Computed values

Compound; Case; Functional; Remark; Result
amorphous phase of In-Ga-Zn-O with 3:1:2 cation stoichiometry; "Zn atom (bonded to 4 O; to 5 O without the defect; 3.88 Å from the defect) at an O vacancy (charge +2; the missing O was bonded to 2 In, 1 Ga and 1 Zn; nearest metals In at 2.1 Å, In at 2.3 Å, Ga at 2.4 Å, Zn at 2.9 Å and Ga at 3.3 Å)"; LAK on r²SCAN geometries; "such values missed their lab check; a learned potential made the glass; includes a lasting rearrangement of the glass"; ⁶⁷Zn quadrupole coupling C_Q (eQV_zz/h) -18.8 MHz
bare Si(100) slab with p(2×2) dimer buckling; C atom (bonded to 3 F and C) of intact adsorbed CF3COOH, coverage 0.85 per nm²; r²SCAN+rVV10; at best metastable, as a reacted form is lower; "bond distance R(C–F) 1.34 Å; bond length d(C-C) 1.53 Å; height above the topmost non-hydrogen atom of the adsorbate-free surface 2.5 Å"